Simulation summary

[DFT-PBEsol] wolframite InTaO4 (P2/c), Sc substituting for In, 1 in 4: substitution energy E_sub = -4.99 eV
[BEEF-vdW] Bi3Te2S (P-3m1), Al substituting for Bi (next to 3 S), 1 in 18: substitution energy E_sub = -0.77 eV
[AM05] Na2PdS2 (No. 36), Ca_{Na} (7-fold site), 1-in-12 replacement (remark: doubtful: it includes the strain energy of another functional's geometry): substitution energy E_sub = -1.23 eV
[PET-OMAD-S (machine-learned potential)] ordered Mg0.2Cd0.8S0.4Se0.6 (No. 8), Li_{Cd} (site 2 of 4), 1-in-12 replacement: substitution energy E_sub = -0.25 eV
[DFT-r2SCAN] TaCrB4 (P6/mmm), Ti substituting for Cr, 1 in 4 (remark: doubtful): substitution energy E_sub = -1.99 eV
[MS0] ordered Sr0.5Ca0.5RhGe (No. 99), Cd_{Ca}, 1-in-4 replacement (remark: doubtful: it includes the strain energy of another functional's geometry): substitution energy E_sub = 0.97 eV
[r²SCAN+rVV10] WAlC2 (P3m1), B substituting for C (next to 1 Al and 3 W), 1 in 18 (remark: doubtful: it includes the strain energy of another functional's geometry): substitution energy E_sub = 0.55 eV
[DFT (LDA)] ordered Cd0.25Zn0.75S0.5Se0.5 (No. 115), P_{S}, 1-in-8 replacement (remark: doubtful: it includes the strain energy of another functional's geometry): substitution energy E_sub = 2.26 eV
[TM] NiPtBi2O8 (No. 10), Sn_{Bi}, 1-in-4 replacement (remark: doubtful: it includes the strain energy of another functional's geometry): substitution energy E_sub = -2.04 eV
[DFT-HSE06] Zn2InPN4 (No. 31), Hg_{In}, 1-in-4 replacement: substitution energy E_sub = 3.66 eV
[DFT-HSE06] ZrPtSi (No. 62), In_{Si}, 1-in-8 replacement (remark: doubtful: the cell isn't fully relaxed): substitution energy E_sub = 2.27 eV
[r²SCAN+D3(BJ)] ZnSnAsSb (No. 9), Hg_{Zn}, 1-in-8 replacement: substitution energy E_sub = 0.73 eV
[DFT-HSE06] CsNa2Bi (No. 164), Se_{Bi}, 1-in-8 replacement (remark: doubtful: it includes the strain energy of another functional's geometry): substitution energy E_sub = -1.44 eV
[PET-MAD-S 1.6 (machine-learned potential)] rhombohedral BiAlO3 (R3c), Ta substituting for Al, 1 in 8: substitution energy E_sub = 1.40 eV
[DFT (LDA)] BaAl (No. 166), Si_{Al}, 1-in-14 replacement (remark: doubtful: it includes the strain energy of another functional's geometry): substitution energy E_sub = -0.77 eV
[DFT-HSE06] ScInGe2O7 (No. 5), Zr_{Sc}, 1-in-4 replacement (remark: doubtful: it includes the strain energy of another functional's geometry): substitution energy E_sub = 1.85 eV
[DFT-r2SCAN] CdZn5S4Te2 (No. 156), As_{S} (site 4 of 4), 1-in-16 replacement: substitution energy E_sub = 2.31 eV
[PET-OMat-S (machine-learned potential)] AuAg2GeSe4 (No. 82), Cd_{Ag} (site 2 of 2), 1-in-8 replacement: substitution energy E_sub = -1.00 eV
[r²SCAN+rVV10] Pd7CuP2 (No. 69), Fe_{Pd} (12-fold site), 1-in-21 replacement (remark: doubtful: it includes the strain energy of another functional's geometry): substitution energy E_sub = 0.79 eV
[DFT-PBEsol] Ir3Co4Ag (No. 10), Fe_{Co} (site 1 of 3), 1-in-16 replacement: substitution energy E_sub = -0.21 eV
[optB88-vdW] Hf2Ge (I4/mcm), La substituting for Hf, 1 in 16 (remark: doubtful: it includes the strain energy of another functional's geometry): substitution energy E_sub = 1.65 eV
[DFT-HSE06] CuTi2Te4 (I41/amd), Cr substituting for Cu, 1 in 4 (remark: doubtful: it includes the strain energy of another functional's geometry): substitution energy E_sub = -0.12 eV
[HSE06+D3(BJ)] ZrTi2Sn2S10 (No. 156), N_{S} (site 6 of 10), 1-in-30 replacement (remark: doubtful: it includes the strain energy of another functional's geometry): substitution energy E_sub = 3.12 eV
[r²SCAN+rVV10] delafossite silver indium oxide, Li_{Ag}, 1-in-7 replacement: substitution energy E_sub = -2.21 eV